Simulation summary

MoAl5 (space group P6322) by PW91 => density of states within about 0.4 eV of the Fermi level 0.195 states/eV per atom
Ti2CrN3 (space group Immm) by PW91 => density of states within about 0.4 eV of the Fermi level 0.413 states/eV per atom, spin polarisation near the Fermi level -11.03 %, largest spin moment on one atom 1.944 μB
NbHf3O8 (space group P2/m), +1% uniaxial strain along [010] by DFT (r2SCAN) (remark: doubtful) => density of states within about 0.4 eV of the Fermi level 0.246 states/eV per atom
RbAu4In2 (space group I4/mcm), +1.6% uniaxial strain along [001], other dimensions held by DFT (r2SCAN) => density of states within about 0.4 eV of the Fermi level 0.350 states/eV per atom, uniaxial stress, positive in tension 2.711 GPa
WMo7N8 (space group P3m1), -3% biaxial strain in the (0001) plane by AM05 => density of states within about 0.4 eV of the Fermi level 0.452 states/eV per atom
Mg5Co9P7 (space group P-6), -2% uniaxial strain along [0001] by DFT (LDA) => density of states within about 0.4 eV of the Fermi level 0.626 states/eV per atom
Ag3CuAl8 (space group C222), +1.6% biaxial strain in the (001) plane by LAK => density of states within about 0.4 eV of the Fermi level 0.308 states/eV per atom
Sr2Hf2Pb2Bi (space group Cc), +1.5% shear strain between [001] and [010] by DFT (PBE) => density of states within about 0.4 eV of the Fermi level 0.731 states/eV per atom, energy relative to the unstrained cell 0.258 meV/atom, shear stress 0.182 GPa
Ta3CN2 (space group C2/m), +1% uniaxial strain along [100] by DFT (PBEsol) => density of states within about 0.4 eV of the Fermi level 0.368 states/eV per atom, energy relative to the unstrained cell 1.073 meV/atom, uniaxial stress, positive in tension 3.534 GPa
Al4HfZrC5 (space group R3m), at 1.5 GPa by DFT (LDA) => density of states within about 0.4 eV of the Fermi level 0.157 states/eV per atom
As4SeO (space group Pc) by DFT (LDA) => density of states within about 0.4 eV of the Fermi level 0.315 states/eV per atom
Sn3C2Ge (space group P3m1), at 2 GPa by rVV10 (remark: doubtful) => density of states within about 0.4 eV of the Fermi level 0.212 states/eV per atom
CsGa7 (space group R-3m), +2% uniaxial strain along [0001] by r²SCAN+D3(BJ) => density of states within about 0.4 eV of the Fermi level 0.194 states/eV per atom
Sb3B5N8 (space group P3m1) by DFT (LDA) => density of states within about 0.4 eV of the Fermi level 0.093 states/eV per atom
B2 MnAu (space group Pm-3m) by DFT (PBE) => density of states within about 0.4 eV of the Fermi level 0.594 states/eV per atom, highest zone-centre vibration of the computed cell 179.8 cm⁻¹, largest spin moment on one atom 3.881 μB; vs expt.: MnAu (CsCl type, tetragonally distorted at room temperature, P4/mmm): ordered moment = 4.6 μB (for Mn, extrapolated to 0 K)
ZrTa2C3 (space group P2_1/m), +1% uniaxial strain along [001], other dimensions held by DFT (r2SCAN) => density of states within about 0.4 eV of the Fermi level 0.276 states/eV per atom, energy relative to the unstrained cell 2.001 meV/atom, uniaxial stress, positive in tension 5.400 GPa
W5GeSi9 (space group Fmm2), -2.4% uniaxial strain along [010] by rev-vdW-DF2 (remark: doubtful: the average over energy may be far from the value at the Fermi level itself, and can even change the other way) => density of states within about 0.4 eV of the Fermi level 0.161 states/eV per atom
Co3PdSiGe (space group Pm) by DFT (PBE) => density of states within about 0.4 eV of the Fermi level 0.834 states/eV per atom, spin polarisation near the Fermi level -35.07 %, largest spin moment on one atom 0.901 μB
PtCrO2 (space group C2/m) by DFT (LDA) => density of states within about 0.4 eV of the Fermi level 0.214 states/eV per atom, largest spin moment on one atom 2.387 μB
KCo2In9 (space group P6/mmm) by DFT (r2SCAN) => density of states within about 0.4 eV of the Fermi level 0.289 states/eV per atom
Pd3As2Se2 (space group C2/m), +3.6% shear strain between [010] and [001] by optB88-vdW => density of states within about 0.4 eV of the Fermi level 0.380 states/eV per atom
CrZrCN (space group Cm) by DFT (PBEsol) => density of states within about 0.4 eV of the Fermi level 0.282 states/eV per atom, largest spin moment on one atom 1.990 μB
Co4NiSi10 (space group I4/mmm), -1% biaxial strain in the (110) plane by DFT (PBEsol) (remark: doubtful: the differences between the cells may be largely numerical noise or rounding) => density of states within about 0.4 eV of the Fermi level 0.274 states/eV per atom
Au2CuSn3 (space group P6_3/mcm) by rVV10 => density of states within about 0.4 eV of the Fermi level 0.356 states/eV per atom